DFT results

gaseous [Y(OEt)3]2 / PBE0-D3(BJ) / shortest center-to-ligand Y-O distance 2.025 Å / longest center-to-ligand Y-O distance 2.253 Å / IAO partial charge of the central Y atom 1.36 e / net atomic charge of the central yttrium atom by Bader partitioning 2.24 e / spacing between the two central atoms 3.517 Å
gaseous YO(OH), name: hydroxooxoyttrium / ωB97X-D3(BJ) / minimum center–ligand bond length r(Y–O) 1.818 Å / maximum centre-to-ligand Y–O distance 2.066 Å / θ(O–Y–O) 119 °